Simulation summary

| Compound | Case | Theory | Remark | Ga 2p3/2 binding energy (referenced to the vacuum level of the adsorbate-free surface, calibrated to one measured line) [eV] |
|---|---|---|---|---|
| bare GaN(10-10) | surface Ga atom (bonded to 3 N, and to Cl of the adsorbate; 0.1 Å below the adsorbate-free surface's top heavy atom) beside reacted AlMe2Cl (split into CH3AlCl (on Ga and N) and CH3 (on Ga)), coverage 1.01 per nm² | r2SCAN ΔSCF on r2SCAN+rVV10 geometries | its lab check passed, but had no case like this; its calibration, in a metal, may not carry over; other products may be lower | 1122.07 |
| silanol-terminated SiO2 (α-cristobalite, (101) face) with 4.9 single ≡Si–OH sites per nm² | Ga atom (in C2H6Ga; bonded to H and C, and to 2 O of the surface) of the adsorbed product of the step O-GaEt2* → O-GaHEt* + CH2=CH2 (earlier: GaEt3 binds at O-H and loses Et as C2H6), adsorption density 0.61 nm⁻² | PBEsol ΔSCF on r2SCAN+rVV10 geometries | its lab check passed, but had no case like this; its calibration, in a metal, may not carry over; the product may have lower forms | 1123.07 |
| bare GaAs(110) | surface Ga atom (bonded to 3 As, and to N of the adsorbate; 0.2 Å below the adsorbate-free surface's top heavy atom) beside intact adsorbed SiH(NMe2)3, coverage 0.74 per nm² | HSE06 ΔSCF on r2SCAN+rVV10 geometries | its lab check passed, but had no case like this; its calibration, in a metal, may not carry over | 1121.93 |
| bare β-Ga2O3 (010) surface | surface Ga atom (bonded to 4 O; 1.8 Å below the adsorbate-free surface's top heavy atom) beside reacted Si2Cl6 (split into Cl4Si2 (on O) and 2 × Cl (on Ga)), adsorption density 0.73 nm⁻² | HSE06 ΔSCF on r2SCAN+rVV10 geometries | its lab check passed, but had no case like this; the surface is metastable, as it has a lower form; its calibration, in a metal, may not carry over; other products may be lower | 1124.14 |
| a-InGaZnO4 with OH coverage of 6.9 nm⁻² | surface Ga atom (bonded to 4 O; 4.7 Å below the adsorbate-free surface's top heavy atom) beside the adsorbed product of the step O-H* + O-AlCl2* → (O)2AlCl* + HCl (earlier: AlCl3 monomer binds at O-H and loses Cl as HCl), adsorption density 0.86 nm⁻² | r2SCAN ΔSCF on r2SCAN+rVV10 geometries | its lab check passed, but had no case like this; one small patch, and a learned potential made the glass; the surface is metastable, as it has a lower form; its calibration, in a metal, may not carry over; the product may have lower forms | 1121.51 |
| bare (110) face of In0.5Ga0.5As | surface Ga atom (bonded to 3 As, and to F of the adsorbate; 0.5 Å below the adsorbate-free surface's top heavy atom) beside reacted SF6 (split into F3S (with no bond to the surface), F (on In), F (on As) and F (on Ga)), adsorption density 0.69 nm⁻² | r2SCAN ΔSCF on r2SCAN+rVV10 geometries | its lab check passed, but had no case like this; the alloy is an ordered stand-in; its calibration, in a metal, may not carry over; other products may be lower | 1121.89 |